DFT results

Crystal  Functional  Remark  Result
NbN(10-11) [P-6m2] deposited on Li2Te(111) [Fm-3m]  r2SCAN+rVV10 with HSE06 band edges  this method failed a lab check: a barrier's change between two metals on one substrate  electron barrier height 0.357 eV; hole barrier height 2.56 eV
V2AlC(0001) [P63/mmc] deposited on LiNbO2(0001) [P63/mmc]  r2SCAN+rVV10 with HSE06 band edges  this method failed a lab check: a barrier's change between two metals on one substrate  electron barrier height 2.19 eV; hole barrier height 0.171 eV
ML MoSe2 contacted by Au(111)  r2SCAN+rVV10 with HSE06 band edges  this method failed a lab check: a barrier's change between two contacts, against spectra  electron barrier height 0.737 eV; hole barrier height 1.07 eV
LaBi(100) [Fm-3m] deposited on KBr(100) [Fm-3m], lattice match 2  r2SCAN+rVV10 with HSE06 band edges  this method failed a lab check: a barrier's change between two metals on one substrate  electron barrier height 2.01 eV; hole barrier height 3.50 eV
SrGe on SiGe(110)  r2SCAN with HSE06 band edges  -  electron barrier height 0.533 eV; hole barrier height 0.502 eV
BaMoO3(110) [Pm-3m] deposited on Lu2Sn2O7(110) [Fd-3m]  r2SCAN+rVV10 with HSE06 band edges  this method failed a lab check: a barrier's change between two metals on one substrate  electron barrier height 0.716 eV; hole barrier height 3.74 eV
ML PtSe2 contacted by Cu3Au(111)  r2SCAN+rVV10 with HSE06 band edges  this method failed a lab check: a barrier's change between two contacts, against spectra  electron barrier height 0.837 eV; hole barrier height 0.904 eV
Y2C3(100) [I-43d] deposited on CaS(100) [Fm-3m]  r2SCAN+rVV10 with HSE06 band edges  this method failed a lab check: a barrier's change between two metals on one substrate  electron barrier height 1.36 eV; hole barrier height 2.03 eV
W(110) on HfO2(110) (polar orthorhombic hafnia structure)  r2SCAN+rVV10 with HSE06 band edges  -  electron barrier height 2.30 eV
Si(001) contacted by Nb5Si3  r2SCAN with HSE06 band edges  -  electron barrier height 0.421 eV; hole barrier height 0.698 eV
Zn(0001) [P63/mmc] deposited on SrO(100) [Fm-3m]  r2SCAN+rVV10 with HSE06 band edges  this method failed a lab check: a barrier's change between two metals on one substrate  electron barrier height 2.20 eV; hole barrier height 2.57 eV
Pm-3m BaMoO3(110) on Fm-3m Li3Sb(110)  r2SCAN+rVV10 with HSE06 band edges  this method failed a lab check: a barrier's change between two metals on one substrate  electron barrier height 0.881 eV; hole barrier height 0.147 eV